Calculations on BaS₂F₁₀ (C2/c) with r2SCAN+rVV10 yield a hole density of states mass of 14 m_e, an effective density of valence states at 300 K of 1.3e+21 per cm³ and a distance to the next valence band of 0.00 eV.
Calculations on RhAsS4 (C2/m) with r2SCAN+rVV10 yield a hole density of states mass of 4.4 m_e, an effective density of valence states at 300 K of 2.3e+20 per cm³ and a distance to the next valence band of 0.17 eV.
With r2SCAN+rVV10, we obtain for LaBiCl₆ (C2/m) a hole density of states mass of 2.2 m_e, an effective density of valence states at 300 K of 8e+19 per cm³ and a distance to the next valence band of 0.43 eV.
Calculations on Pb(XeF2)3(PF6)2 (C2/m) with r2SCAN+rVV10 yield a hole density of states mass of 2.7 m_e, an effective density of valence states at 300 K of 1.1e+20 per cm³ and a distance to the next valence band of 0.03 eV.
With r2SCAN+rVV10, we obtain for SrCd₂Br₆ (C2/m) a hole density of states mass of 3.1 m_e, an effective density of valence states at 300 K of 1.4e+20 per cm³ and a distance to the next valence band of 0.01 eV.
With r2SCAN+U+rVV10, we obtain for C₂H₇MnO₈P (P2₁/c) a hole density of states mass of 13 m_e, an effective density of valence states at 300 K of 1.2e+21 per cm³ and a distance to the next valence band of its spin of 0.01 eV.
Calculations on ScInS₃ (Cmc2₁) with r2SCAN+rVV10 yield a hole density of states mass of 0.96 m_e, an effective density of valence states at 300 K of 2.4e+19 per cm³ and a distance to the next valence band of 0.25 eV.
Calculations on CaAgBr₄ (P2₁/c) with r2SCAN+rVV10 yield a hole density of states mass of 5.0 m_e, an effective density of valence states at 300 K of 2.8e+20 per cm³ and a distance to the next valence band of its spin of 0.00 eV.